| Compound | Symmetry | Case | Functional | Surface energy per unit area [J m⁻²] |
|---|---|---|---|---|
| Ni2GeO4 | Fd-3m | (310) surface | r2SCAN | 1.80 |